{"compound": "Re at the Σ3 (112)[1-10] symmetric tilt grain boundary in bcc Mo", "system": "one solute atom per 0.73 nm²", "method": "DFT (PBEsol)", "remark": "only its sign in r2SCAN was checked against measurements", "Rice-Wang change in the work of separation per solute atom (negative if embrittling) (solute at its most stable site on either fracture surface) [eV]": 0.10}
{"compound": "Ru Σ7 (0001) twist GB (hcp) with Mo", "system": "areal solute density 1/1.33 nm⁻²", "method": "RPBE", "remark": "only its sign in r2SCAN was checked against measurements", "Rice-Wang change in the work of separation per solute atom (negative if embrittling) (solute left where the cleavage finds it) [eV]": 0.09}
{"compound": "sigma-5 (210)[001] symmetric tilt grain boundary in fcc Rh with Cl impurity", "system": "areal solute density 1/0.81 nm⁻²", "method": "DFT (PBEsol)", "remark": "only its sign in r2SCAN was checked against measurements", "Rice-Wang change in the work of separation per solute atom (negative if embrittling) (solute left where the cleavage finds it) [eV]": -3.29}
{"compound": "O at the Σ7 [-111] symmetric tilt boundary with a (321) boundary plane in bcc W", "system": "areal solute density 1/0.94 nm⁻²", "method": "DFT (r2SCAN)", "remark": "only its sign was checked against measurements", "Rice-Wang change in the work of separation per solute atom (negative if embrittling) (solute at its most stable site on either fracture surface) [eV]": -2.46, "change in the work of separation per area (solute at its most stable site on either fracture surface) [J/m²]": -0.42}
{"compound": "P substituting for Cu at the Σ5 (310)[001] symmetric tilt grain boundary in θ-CuAl2", "system": "one solute atom per 0.91 nm²", "method": "RPBE", "remark": "not checked against measurements", "Rice-Wang change in the work of separation per solute atom (negative if embrittling) (solute at its most stable site on either fracture surface) [eV]": -0.73}
{"compound": "substitutional Al on Mo sites at the (112)[1-10] symmetric tilt grain boundary of C11b-MoSi2", "system": "areal solute density 1/0.82 nm⁻²", "method": "RPBE", "remark": "not checked against measurements", "Rice-Wang change in the work of separation per solute atom (negative if embrittling) (solute at its most stable site on either fracture surface) [eV]": -1.76}
{"compound": "O at the Ir(111)/Ti(0001) coincidence interface", "system": "A = 1.02 nm² per solute, coincidence lattice of 16:13 surface meshes, azimuthal rotation 13.9°, Ti strained by 2.7% and 2.7%", "method": "DFT (r2SCAN)", "remark": "this method missed its lab check; an idealized interface, with no sites tried inside the Ti; the interface's composition is only metastable; a lower structure may exist; a lower, rearranged form isn't counted; the conductor would break within itself first", "Rice-Wang change in the work of separation per solute atom (negative if embrittling) (solute on the Ti fracture surface) [eV]": -1.25, "change in the work of separation per area (solute on the Ti fracture surface) [J/m²]": -0.20}
{"compound": "C interstitial at the NiSi2(111)/3C-SiC(111) coincidence interface with both sides Si-terminated", "system": "1 solute per 1.13 nm², 9:13 surface unit cell match, twist angle 13.9°, SiC strain 2.9% and 2.9%", "method": "DFT (PBEsol)", "remark": "the same calculation in r2SCAN missed its lab check; an idealized interface, with no sites tried inside the SiC; the conductor would break within itself first; includes a transfer of charge that parted faces wouldn't have", "Rice-Wang change in the work of separation per solute atom (negative if embrittling) (solute on the SiC fracture surface) [eV]": -1.13}
{"compound": "P substituting for Al at the Σ5 (210)[001] symmetric tilt grain boundary in L12 Al3Sc", "system": "one solute atom per 1.12 nm²", "method": "DFT (PBEsol)", "remark": "not checked against measurements", "Rice-Wang change in the work of separation per solute atom (negative if embrittling) (solute at its most stable site on either fracture surface) [eV]": -0.67}
{"compound": "sigma-5 (310)[001] symmetric tilt grain boundary in fcc Cu with B impurity", "system": "areal solute density 1/0.81 nm⁻²", "method": "DFT (PBEsol)", "remark": "only its sign in r2SCAN was checked against measurements", "Rice-Wang change in the work of separation per solute atom (negative if embrittling) (solute at its most stable site on either fracture surface) [eV]": 0.63}
{"compound": "Cl substituting for Al at the coincidence interface of RuAl(110) with N-terminated TiN(111)", "system": "one solute atom per 1.64 nm², matched at 13:21 surface cells, rotated by 11.3°, TiN strained by 1.7% and -1.2%", "method": "RPBE", "remark": "the same calculation in r2SCAN missed its lab check; an idealized interface, with no sites tried inside the TiN", "Rice-Wang change in the work of separation per solute atom (negative if embrittling) (solute on the TiN fracture surface) [eV]": -1.98}
{"compound": "Co substituting for Al at the Σ5 (310)[001] symmetric tilt grain boundary in CsCl-type NiAl", "system": "one solute atom per 0.78 nm²", "method": "DFT (r2SCAN)", "remark": "not checked against measurements; the host has moments that may be an artifact", "Rice-Wang change in the work of separation per solute atom (negative if embrittling) (solute at its most stable site on either fracture surface) [eV]": 0.28, "change in the work of separation per area (solute at its most stable site on either fracture surface) [J/m²]": 0.06, "free-surface segregation energy from a substitutional site in bulk NiAl (negative if bound) (solute at its most stable site on either fracture surface) [eV]": -0.07}
{"compound": "O at the coincidence boundary between Cu (001) and TiN (001)", "system": "1 solute per 0.83 nm², 13:9 surface unit cell match, twist angle 33.7°, TiN strain 1.5% and 1.5%", "method": "DFT (r2SCAN)", "remark": "this method missed its lab check; an idealized interface, with no sites tried inside the TiN", "Rice-Wang change in the work of separation per solute atom (negative if embrittling) (solute on the Cu fracture surface) [eV]": -0.80, "change in the work of separation per area (solute on the Cu fracture surface) [J/m²]": -0.15}
{"compound": "N at the coherent interface of Ir(111) with Ru(0001)", "system": "one solute atom per 0.77 nm², matched at 1:1 surface cells, rotated by 0°, Ru strained by 0.5% and 0.5%", "method": "DFT (r2SCAN)", "remark": "this method missed its lab check; an idealized interface, with no sites tried inside the Ru; the conductor would break within itself first", "Rice-Wang change in the work of separation per solute atom (negative if embrittling) (solute on the Ru fracture surface) [eV]": -3.36, "change in the work of separation per area (solute on the Ru fracture surface) [J/m²]": -0.70}
{"compound": "Si segregated to the coincidence interface between Mo(110) and N-terminated wurtzite AlN(000-1)", "system": "1 solute per 0.84 nm², 6:5 surface unit cell match, twist angle 19.5°, AlN strain 1.4% and -0.6%", "method": "DFT (r2SCAN)", "remark": "this method missed its lab check; an idealized interface, with no sites tried inside the AlN; includes a transfer of charge that parted faces wouldn't have", "Rice-Wang change in the work of separation per solute atom (negative if embrittling) (solute on the AlN fracture surface) [eV]": -2.78, "change in the work of separation per area (solute on the AlN fracture surface) [J/m²]": -0.53}
{"compound": "Si-site S at the commensurate tetragonal MoSi2(110)/TiN(111) heterointerface, N-terminated on the TiN side", "system": "1 solute per 0.71 nm², 4:9 surface unit cell match, twist angle 0.1°, TiN strain 0.9% and 0.6%", "method": "RPBE", "remark": "the same calculation in r2SCAN missed its lab check; an idealized interface, with no sites tried inside the TiN; the fracture surfaces are metastable", "Rice-Wang change in the work of separation per solute atom (negative if embrittling) (solute on the MoSi2 fracture surface) [eV]": -2.17}
{"compound": "Ag at the Σ5 (210)[001] symmetric tilt grain boundary in fcc Ir", "system": "one solute atom per 0.83 nm²", "method": "DFT (PBEsol)", "remark": "only its sign in r2SCAN was checked against measurements; the fracture surfaces are metastable", "Rice-Wang change in the work of separation per solute atom (negative if embrittling) (solute at its most stable site on either fracture surface) [eV]": -1.43}
{"compound": "As_Si substitutional defect at the Σ11 (113) symmetric [1-10]-tilt grain boundary in fluorite CoSi2", "system": "areal solute density 1/0.94 nm⁻²", "method": "RPBE", "remark": "not checked against measurements; the fracture surfaces are metastable", "Rice-Wang change in the work of separation per solute atom (negative if embrittling) (solute at its most stable site on either fracture surface) [eV]": -1.41}
{"compound": "nickel at the coincidence-lattice interface of rhodium (111) with the titanium-terminated (111) face of TiN", "system": "1 solute per 1.00 nm², 16:13 surface unit cell match, twist angle 13.9°, TiN strain -0.4% and -0.4%", "method": "RPBE", "remark": "the same calculation in r2SCAN missed its lab check; an idealized interface, with no sites tried inside the TiN; the conductor would break within itself first", "Rice-Wang change in the work of separation per solute atom (negative if embrittling) (solute on the Rh fracture surface) [eV]": 0.05}
{"compound": "copper segregated at the Ru(0001)∥Si-terminated 3C-SiC(111) coincidence interface", "system": "1 solute per 0.76 nm², 4:3 surface unit cell match, twist angle 30°, SiC strain 1.4% and 1.4%", "method": "RPBE", "remark": "the same calculation in r2SCAN missed its lab check; an idealized interface, with no sites tried inside the SiC; includes a transfer of charge that parted faces wouldn't have", "Rice-Wang change in the work of separation per solute atom (negative if embrittling) (solute on the SiC fracture surface) [eV]": -0.25}
{"compound": "Fe at the Cu(111)/β-Si3N4(0001) coincidence interface", "system": "1 solute per 0.50 nm², 9:1 surface unit cell match, twist angle 0°, Si3N4 strain -0.3% and -0.3%", "method": "DFT (r2SCAN)", "remark": "this method missed its lab check; an idealized interface, with no sites tried inside the Si3N4; the conductor would break within itself first; the fracture surfaces are metastable; includes a transfer of charge that parted faces wouldn't have", "Rice-Wang change in the work of separation per solute atom (negative if embrittling) (solute on the Si3N4 fracture surface) [eV]": -0.24, "change in the work of separation per area (solute on the Si3N4 fracture surface) [J/m²]": -0.08}
{"compound": "Cl at the Rh(111)/Ti(0001) coincidence interface", "system": "A = 1.00 nm² per solute, coincidence lattice of 16:13 surface meshes, azimuthal rotation 13.9°, Ti strained by 1.6% and 1.6%", "method": "RPBE", "remark": "the same calculation in r2SCAN missed its lab check; an idealized interface, with no sites tried inside the Ti; a lower, rearranged form isn't counted; the conductor would break within itself first", "Rice-Wang change in the work of separation per solute atom (negative if embrittling) (solute on the Ti fracture surface) [eV]": -5.59}
{"compound": "interfacial H in the Rh(111)/two-layer graphene coincidence supercell", "system": "solute coverage of one atom per 0.81 nm², surface unit cells matched 13:16, relative rotation 13.9°, -1.6% and -1.6% strain on graphene", "method": "RPBE+D4", "remark": "the same calculation in r2SCAN missed its lab check; an idealized interface, with no sites tried inside the graphene", "Rice-Wang change in the work of separation per solute atom (negative if embrittling) (solute on the Rh fracture surface) [eV]": -0.15}
{"compound": "P segregant at the Ti-terminated Ru(0001)/TiN(111) coincidence interface", "system": "1 solute per 1.01 nm², 16:13 surface unit cell match, twist angle 13.9°, TiN strain 0.3% and 0.3%", "method": "RPBE", "remark": "the same calculation in r2SCAN missed its lab check; an idealized interface, with no sites tried inside the TiN; the conductor would break within itself first", "Rice-Wang change in the work of separation per solute atom (negative if embrittling) (solute on the TiN fracture surface) [eV]": -1.23}
{"compound": "S substituting for Ru at the Σ3 (112)[1-10] symmetric tilt grain boundary in RuAl with the CsCl structure", "system": "areal solute density 1/0.87 nm⁻²", "method": "DFT (r2SCAN)", "remark": "not checked against measurements; the host has moments that may be an artifact", "Rice-Wang change in the work of separation per solute atom (negative if embrittling) (solute at its most stable site on either fracture surface) [eV]": -3.25, "change in the work of separation per area (solute at its most stable site on either fracture surface) [J/m²]": -0.60, "free-surface segregation energy from a substitutional site in bulk RuAl (negative if bound) (solute at its most stable site on either fracture surface) [eV]": -4.22}
{"compound": "Zr at the coincidence interface of Cu(111) with Ru(0001)", "system": "one solute atom per 0.72 nm², matched at 13:12 surface cells, rotated by 16.1°, Ru strained by -2.7% and -2.7%", "method": "RPBE", "remark": "the same calculation in r2SCAN missed its lab check; an idealized interface, with no sites tried inside the Ru; the conductor would break within itself first", "Rice-Wang change in the work of separation per solute atom (negative if embrittling) (solute on the Cu fracture surface) [eV]": 1.08}
{"compound": "carbon at the coincidence-lattice interface of copper (111) with the tantalum-terminated (0001) face of WC-type TaN", "system": "1 solute per 0.66 nm², 4:3 surface unit cell match, twist angle 30°, TaN strain -0.6% and -0.6%", "method": "RPBE", "remark": "the same calculation in r2SCAN missed its lab check; an idealized interface, with no sites tried inside the TaN; the two sides sheared, so it depends on the coverage; the conductor would break within itself first", "Rice-Wang change in the work of separation per solute atom (negative if embrittling) (solute on the Cu fracture surface) [eV]": 1.83}
{"compound": "F interstitial at the (103)[010] symmetric tilt GB in C11b WSi2", "system": "areal solute density 1/1.00 nm⁻²", "method": "RPBE", "remark": "not checked against measurements", "Rice-Wang change in the work of separation per solute atom (negative if embrittling) (solute at its most stable site on either fracture surface) [eV]": -5.08}
{"compound": "Ti substituting for Al at the Σ3 (111)[1-10] symmetric tilt grain boundary in RhAl with the CsCl structure", "system": "areal solute density 1/0.61 nm⁻²", "method": "RPBE", "remark": "not checked against measurements; the fracture surfaces are metastable", "Rice-Wang change in the work of separation per solute atom (negative if embrittling) (solute at its most stable site on either fracture surface) [eV]": -0.42}
{"compound": "Mg-for-Ti substitution at the (011) twin interface in TiSi2 with the C54 structure", "system": "one solute per 1.13 nm² of boundary, lattice parameters ordered a < b < c", "method": "RPBE", "remark": "not checked against measurements; the fracture surfaces are metastable", "Rice-Wang change in the work of separation per solute atom (negative if embrittling) (solute at its most stable site on either fracture surface) [eV]": -1.81}
{"compound": "C at the Cu(111)/Ti(0001) coincidence interface", "system": "A = 0.66 nm² per solute, coincidence lattice of 4:3 surface meshes, azimuthal rotation 30°, Ti strained by -0.6% and -0.6%", "method": "RPBE", "remark": "the same calculation in r2SCAN missed its lab check; an idealized interface, with no sites tried inside the Ti; a lower, rearranged form isn't counted; the conductor would break within itself first", "Rice-Wang change in the work of separation per solute atom (negative if embrittling) (solute on the Cu fracture surface) [eV]": 1.94}
{"compound": "Th at the coincidence interface of Ir(111) with TiN(001)", "system": "one solute atom per 1.02 nm², matched at 16:11 surface cells, rotated by 4.3°, TiN strained by 3.6% and 0.3%", "method": "DFT (PBEsol)", "remark": "the same calculation in r2SCAN missed its lab check; an idealized interface, with no sites tried inside the TiN", "Rice-Wang change in the work of separation per solute atom (negative if embrittling) (solute on the TiN fracture surface) [eV]": 3.43}